Q: What does r2SCAN + Landauer transport give for Mn at the grain boundary of a Σ5 (001) twist bicrystal of fcc Ir (replacing Ir, 2.71 solute atoms per nm²) (remark: this method missed its lab check on pure metals' clean boundaries; what a magnetic solute adds depends strongly on the functional; may not be converged)?
A: The change in specific resistance relative to the clean grain boundary is 0.164 fΩ m², the AR is 0.768 fΩ m², the mean electron reflection probability is 60.9 % and the Landauer conductance per unit area is 0.7926 ×10¹⁵ S/m².

Q: What does LAK + Landauer transport give for Ni at the Σ13 (431)[-111] symmetric tilt grain boundary in bcc Mo (substituting for Mo, 0.99 solute atoms per nm²) (remark: the same calculation in r2SCAN missed its lab check on pure metals' clean boundaries; may not be converged)?
A: The change in specific resistance relative to the clean grain boundary is 0.044 fΩ m², the AR is 0.906 fΩ m², the mean electron reflection probability is 50.8 % and the Landauer conductance per unit area is 0.5607 ×10¹⁵ S/m².

Q: What does PBEsol + spin-orbit coupling + Landauer transport give for F at the Σ3 (111)[1-10] symmetric tilt grain boundary in bcc W (interstitial, 1.44 solute atoms per nm²) (remark: the same calculation in r2SCAN missed its lab check on pure metals' clean boundaries; may not be converged)?
A: The change in specific resistance relative to the clean grain boundary is -0.070 fΩ m², the AR is 1.37 fΩ m², the mean electron reflection probability is 52.0 % and the Landauer conductance per unit area is 0.3789 ×10¹⁵ S/m².

Q: What does PBEsol + Landauer transport give for Co solute at the Σ19(331)[1-10] STGB in fcc Cu (replacing Cu, 3.59 solute atoms per nm²) (remark: the same calculation in r2SCAN missed its lab check on pure metals' clean boundaries; the solute hardly binds there; the solute's site lies off the boundary plane; what a magnetic solute adds depends strongly on the functional; may not be converged)?
A: The change in specific resistance relative to the clean grain boundary is 0.161 fΩ m², the AR is 0.413 fΩ m², the mean electron reflection probability is 32.3 % and the Landauer conductance per unit area is 0.7829 ×10¹⁵ S/m².